{"compound": "gallium nitride (GaN)", "system": "nearest-neighbor Mn_{Ga}–P_{N} pair, charge +2, spin 1, about C3v symmetry, nucleus: Ga with 4 N at 1.91 to 2.02 Å, 2.96 Å from the atom with the most spin, mean of 3 alike", "method": "DFT-HSE06", "CQ(⁶⁹Ga) [MHz]": 29.3, "EFG asymmetry (Vxx − Vyy)/Vzz": 0.33, "integrated spin magnetization in the atom's Voronoi volume [electrons]": 0.008, "site-projected net spin of s character (PAW sphere) [electrons]": 0.003, "spin-up minus spin-down p occupation in the atom's PAW sphere [electrons]": 0.007}
{"compound": "beta-gallium(III) oxide", "space_group": "C2/m, No. 12", "system": "nearest-neighbor Li_{Ga}–Zr_{Ga} pair, charge +1, spin 1, on the Ga site with 4 O at a mean 1.84 Å and the Ga site with 6 O at a mean 2.00 Å, about C1 symmetry, nucleus: Ga with 6 O at 1.92 to 2.09 Å, 2.02 Å from the atom with the most spin", "method": "r²SCAN on HSE06 geometries", "CQ(⁶⁹Ga) [MHz]": 11.8, "integrated spin magnetization in the atom's Voronoi volume [electrons]": -0.007}